Computed values

| formula | space group | system | functional | remark | result |
|---|---|---|---|---|---|
| 4H-SiC | - | Fe_Si, polytype 4H, defect charge +2, total spin 1, occupying the hexagonal silicon lattice site, point group close to C3v | DD-PBE0 on HSE06 geometries | may be spin-contaminated | spin population summed over all C atoms -0.60 electrons; spin population summed over all Fe atoms 2.45 electrons; spin population summed over all Si atoms 0.15 electrons |
| diamond (C) | - | O_C, -1 charge state, S = 1/2, symmetry close to Cs | PBEsol on HSE06 geometries | - | spin population summed over all C atoms 0.91 electrons; spin population summed over all O atoms 0.09 electrons |
| α-quartz SiO2 | P3221 | C on Si's site next to N on O's site, charge 0, spin 1/2, about C1 symmetry | r2SCAN on HSE06 geometries | - | spin population summed over all C atoms -0.01 electrons; spin population summed over all N atoms 0.85 electrons; spin population summed over all O atoms 0.16 electrons; spin population summed over all Si atoms 0.01 electrons |
| diamond cubic Si | - | (Zn_Si + C_Si) complex, -1 charge state, S = 1/2, symmetry close to Cs | HSE | - | spin population summed over all C atoms 0.01 electrons; spin population summed over all Si atoms 0.87 electrons; spin population summed over all Zn atoms 0.12 electrons |